With DFT-PBEsol, we obtain for Ta2MoN3 [P-6m2] a resistivity times mean free path, ρλ (in the basal plane) of 10.79 10⁻¹⁶ Ω m², a resistivity times mean free path, ρλ (along c) of 16.25 10⁻¹⁶ Ω m², a Poisson's ratio (Hill average) of 0.262, a longitudinal speed of sound in a polycrystal of 6.929 km/s, a transverse speed of sound in a polycrystal of 3.935 km/s and an elastic Debye temperature of 596.6 K.
With DFT-r2SCAN, we obtain for L12 TaCo3 [Pm-3m] (+2% uniaxial strain along [001], other dimensions held) a resistivity times mean free path, ρλ (in the basal plane) of 11.11 10⁻¹⁶ Ω m², a resistivity times mean free path, ρλ (along c) of 10.82 10⁻¹⁶ Ω m², an energy relative to the unstrained cell of 6.015 meV/atom and a uniaxial stress, positive in tension of 8.115 GPa.
With DFT-r2SCAN, we obtain for scandium carbide (Sc<sub>2</sub>C) [P-3m1, No. 164] a resistivity times mean free path, ρλ (in the basal plane) of 14.99 10⁻¹⁶ Ω m² and a resistivity times mean free path, ρλ (along c) of 39.67 10⁻¹⁶ Ω m².
With AM05, we obtain for In [I4/mmm, No. 139] a resistivity times mean free path, ρλ (in the basal plane) of 6.666 10⁻¹⁶ Ω m² and a resistivity times mean free path, ρλ (along c) of 7.495 10⁻¹⁶ Ω m².
Calculations on the Mo-W compound MoW<sub>2</sub> [I4/mmm, No. 139] (lattice parameters set to NbW<sub>2</sub> values) with DFT-PBEsol yield a resistivity times mean free path, ρλ (in the basal plane) of 7.791 10⁻¹⁶ Ω m² and a resistivity times mean free path, ρλ (along c) of 7.633 10⁻¹⁶ Ω m².
Calculations on α-Ti [P6<sub>3</sub>/mmc, No. 194] with DFT-r2SCAN yield a resistivity times mean free path, ρλ (in the basal plane) of 12.99 10⁻¹⁶ Ω m² and a resistivity times mean free path, ρλ (along c) of 10.60 10⁻¹⁶ Ω m².
With DFT-r2SCAN, we obtain for TiTaCN [P4/mmm, No. 123] (lattice parameters set to TiHfCN values) a resistivity times mean free path, ρλ (in the basal plane) of 7.394 10⁻¹⁶ Ω m² and a resistivity times mean free path, ρλ (along c) of 7.240 10⁻¹⁶ Ω m².
With rev-vdW-DF2, we obtain for rock-salt TiC [Fm-3m] (+2.4% biaxial strain in the (001) plane) a resistivity times mean free path, ρλ (in the basal plane) of 24.40 10⁻¹⁶ Ω m², a resistivity times mean free path, ρλ (along c) of 25.34 10⁻¹⁶ Ω m², an energy relative to the unstrained cell of 19.62 meV/atom and a mean in-plane stress, positive in tension of 12.51 GPa.
Calculations on rock-salt ZrN [Fm-3m] (+2.4% biaxial strain in the (001) plane) with DFT-PBEsol yield a resistivity times mean free path, ρλ (in the basal plane) of 6.982 10⁻¹⁶ Ω m², a resistivity times mean free path, ρλ (along c) of 6.513 10⁻¹⁶ Ω m², an energy relative to the unstrained cell of 24.80 meV/atom and a mean in-plane stress, positive in tension of 13.11 GPa.
With DFT-PBEsol, we obtain for tantalum niobium carbide (TaNbC) [P3m1, No. 156] a resistivity times mean free path, ρλ (in the basal plane) of 28.35 10⁻¹⁶ Ω m², a resistivity times mean free path, ρλ (along c) of 24.47 10⁻¹⁶ Ω m², a Poisson's ratio (Hill average) of 0.288, a longitudinal speed of sound in a polycrystal of 6.041 km/s, a transverse speed of sound in a polycrystal of 3.298 km/s and an elastic Debye temperature of 457.5 K.
Calculations on magnesium boride (MgB<sub>2</sub>) [P6/mmm, No. 191] (lattice parameters set to YB<sub>2</sub> values) with DFT-PBEsol yield a resistivity times mean free path, ρλ (in the basal plane) of 9.815 10⁻¹⁶ Ω m² and a resistivity times mean free path, ρλ (along c) of 12.90 10⁻¹⁶ Ω m².
With DFT-PBEsol, we obtain for B2 RuAl (-2% isotropic strain within the (001) plane) a resistivity times mean free path, ρλ (in the basal plane) of 5.382 10⁻¹⁶ Ω m², a resistivity times mean free path, ρλ (along c) of 5.604 10⁻¹⁶ Ω m², an energy relative to the unstrained cell of 12.06 meV/atom and a mean in-plane stress, positive in tension of -7.432 GPa.